## hydroxyl-covered (0001) plane of α-phase Al2O3 with 15.3 × 10¹⁴ bridging OH groups per cm², ordered monolayer of the aminosilane C14H16F17NSi (O-H* + R-SiMe2(NMe2) → O-SiMe2R* + HNMe2, R = 1H,1H,2H,2H-perfluorodecyl), 2-molecule cell, 3.41 molecules/nm²
BEEF-vdW on rev-vdW-DF2 geometries results
remark: not checked against measurements
SAM formation energy per molecule vs the unfunctionalized surface and gas-phase precursor (negative if exothermic): 1.47 eV

## bare Cu(100) substrate, ordered monolayer of the thiol C4H10S (R-SH → RS* + ½ H2, R = butyl), 1-molecule cell, 3.94 molecules/nm²
r2SCAN+rVV10 on rev-vdW-DF2 geometries results
remark: not checked against measurements; without the metal adatoms that real thiolates bind
SAM formation energy per molecule vs the unfunctionalized surface and gas-phase precursor (negative if exothermic): -1.99 eV

## bare Ta(110), ordered monolayer of the phosphonic acid C18H39O3P (R-PO(OH)2 → RPO3H* + ½ H2, R = octadecyl), 3.72 molecules per nm², 2 per cell
optB88-vdW on rev-vdW-DF2 geometries results
remark: not checked against measurements
SAM formation energy per molecule vs the unfunctionalized surface and gas-phase precursor (negative if exothermic): -5.29 eV

## bare Ru(0001), ordered monolayer of the alkyne C8H6 (R-C≡CH → RCC* + ½ H2, R = phenyl), 4.54 molecules per nm², 2 per cell
optB88-vdW on rev-vdW-DF2 geometries results
remark: not checked against measurements
SAM formation energy per molecule vs the unfunctionalized surface and gas-phase precursor (negative if exothermic): -2.67 eV

## bare m-HfO2(001) surface, ordered monolayer of the phosphonic acid C6H7O3P (R-PO(OH)2 → RPO3H* + H*, R = phenyl, H* on a surface anion), 2-molecule cell, 2.53 molecules/nm²
optB88-vdW on rev-vdW-DF2 geometries results
remark: not checked against measurements; protons moved, so the layer isn't quite the equation's product; includes a rearrangement of the surface
SAM formation energy per molecule vs the unfunctionalized surface and gas-phase precursor (negative if exothermic): -4.23 eV

## clean TiO2 anatase (101), ordered monolayer of the thiol C4H10S (R-SH → RS* + H*, R = butyl, H* on a surface anion), 2-molecule cell, 5.17 molecules/nm²
rev-vdW-DF2 results
remark: not checked against measurements; protons moved, so the layer isn't quite the equation's product
SAM formation energy per molecule vs the unfunctionalized surface and gas-phase precursor (negative if exothermic): -1.01 eV
energy change per unit area on reaction of the gas with the uncoated surface (negative if energy is released): -5.2 eV/nm²

## bare m-WO3(001) surface, ordered monolayer of the thiol C11H22S (R-SH → RS* + H*, R = undec-10-enyl, H* on a surface anion), 2-molecule cell, 3.69 molecules/nm²
r2SCAN+rVV10 on rev-vdW-DF2 geometries results
remark: not checked against measurements; protons moved, so the layer isn't quite the equation's product
SAM formation energy per molecule vs the unfunctionalized surface and gas-phase precursor (negative if exothermic): -1.78 eV

## bare W(110) substrate, ordered monolayer of the phosphonic acid C12H11O3P (R-PO(OH)2 → RPO3H* + ½ H2, R = biphenyl-4-yl), 2-molecule cell, 4.04 molecules/nm²
BEEF-vdW on rev-vdW-DF2 geometries results
remark: not checked against measurements
SAM formation energy per molecule vs the unfunctionalized surface and gas-phase precursor (negative if exothermic): -2.76 eV
φ (uncoated substrate): 5.07 eV

## bare Mo(110), ordered monolayer of the phosphonic acid C8H19O3P (R-PO(OH)2 → RPO3* + H2, R = octyl), 3.58 molecules per nm², 1 per cell
rev-vdW-DF2 results
remark: not checked against measurements
SAM formation energy per molecule vs the unfunctionalized surface and gas-phase precursor (negative if exothermic): -3.92 eV
energy change per unit area on reaction of the gas with the uncoated surface (negative if energy is released): -14.0 eV/nm²
φ (uncoated substrate): 4.86 eV

## bare Co(0001), ordered monolayer of the alkyne C6H10 (R-C≡CH → RCC* + ½ H2, R = butyl), 5.44 molecules per nm², 2 per cell
BEEF-vdW on rev-vdW-DF2 geometries results
remark: not checked against measurements
SAM formation energy per molecule vs the unfunctionalized surface and gas-phase precursor (negative if exothermic): -1.38 eV
φ (uncoated substrate): 5.14 eV

## clean TiN(100), ordered monolayer of the phosphonic acid C10H6F17O3P (R-PO(OH)2 → RPO3* + H2, R = 1H,1H,2H,2H-perfluorodecyl), 2-molecule cell, 3.74 molecules/nm²
rev-vdW-DF2 results
remark: not checked against measurements
SAM formation energy per molecule vs the unfunctionalized surface and gas-phase precursor (negative if exothermic): -3.58 eV
energy change per unit area on reaction of the gas with the uncoated surface (negative if energy is released): -13.4 eV/nm²
φ (uncoated substrate): 3.18 eV

## bare Ir(111) substrate, ordered monolayer of the thiol C12H26S (R-SH → RS* + ½ H2, R = dodecyl), 1-molecule cell, 5.24 molecules/nm²
optB88-vdW on rev-vdW-DF2 geometries results
remark: not checked against measurements; a thicker slab probably binds a little more strongly
SAM formation energy per molecule vs the unfunctionalized surface and gas-phase precursor (negative if exothermic): -2.82 eV

## clean Cu2O(111), ordered monolayer of the thiol C2H6S (R-SH → RS* + H*, R = ethyl, H* on a surface anion), 1-molecule cell, 3.23 molecules/nm²
optB88-vdW on rev-vdW-DF2 geometries results
remark: not checked against measurements; a non-stoichiometric surface may be more stable; includes a rearrangement of the surface
SAM formation energy per molecule vs the unfunctionalized surface and gas-phase precursor (negative if exothermic): -1.91 eV

## clean GaN(10-10), ordered monolayer of the thiol C18H38S (R-SH → RS* + H*, R = octadecyl, H* on a surface anion), 2-molecule cell, 4.06 molecules/nm²
rev-vdW-DF2 results
remark: not checked against measurements
SAM formation energy per molecule vs the unfunctionalized surface and gas-phase precursor (negative if exothermic): -4.19 eV
energy change per unit area on reaction of the gas with the uncoated surface (negative if energy is released): -17.0 eV/nm²

## (101)-oriented α-cristobalite SiO2 with 4.9 × 10¹⁴ single ≡Si-OH groups per cm², ordered monolayer of the silanetriol C11H24O3Si (O-H* + R-Si(OH)3 → O-Si(OH)2R* + H2O, R = undec-10-enyl), 1-molecule cell, 2.45 molecules/nm²
optB88-vdW on rev-vdW-DF2 geometries results
remark: not checked against measurements; the silanes aren't cross-linked
SAM formation energy per molecule vs the unfunctionalized surface and gas-phase precursor (negative if exothermic): -1.98 eV

## Ge(100)-(2×1), with one H on each dimer atom, ordered monolayer of the alkyne C20H38 (Ge-H* + R-C≡CH → Ge-CH=CHR*, R = octadecyl), 3.13 molecules per nm², 1 per cell
r2SCAN+rVV10 on rev-vdW-DF2 geometries results
remark: not checked against measurements
SAM formation energy per molecule vs the unfunctionalized surface and gas-phase precursor (negative if exothermic): -3.51 eV

## bare Ag(111) substrate, ordered monolayer of the carboxylic acid C19H38O2 (R-COOH → RCOO* + ½ H2, R = octadecyl), 2-molecule cell, 5.56 molecules/nm²
optB88-vdW on rev-vdW-DF2 geometries results
remark: not checked against measurements
SAM formation energy per molecule vs the unfunctionalized surface and gas-phase precursor (negative if exothermic): -2.50 eV